Ga$_3$SiAs$_3$ (space group R3, #146), temperature: 300, bands: hse06, carriers: electrons, doping: 18 by r2SCAN's bands fitted to HSE06's (without spin-orbit coupling) -> band gap of the bands used, in HSE06 1.62 eV
FeOCl-type TiNBr, temperature: 300, bands: hse06, carriers: electrons, doping: 19 by r2SCAN's bands fitted to HSE06's (without spin-orbit coupling) -> band gap of the bands used, in HSE06 1.58 eV
rutile GeO$_2$ (space group P4$_2$/mnm, #136), temperature: 300, bands: hse06, carriers: electrons, doping: 19 by r2SCAN's bands fitted to HSE06's (without spin-orbit coupling) -> band gap of the bands used, in HSE06 3.74 eV
TiO$_2$(B), temperature: 300, bands: hse06, carriers: holes, doping: 19 by r2SCAN's bands fitted to HSE06's (without spin-orbit coupling) -> band gap of the bands used, in HSE06 4.38 eV